Computed values

compound, space group, method, volume [Å³/atom]
NiSn3, P63/m, DFT (r2SCAN), 21.8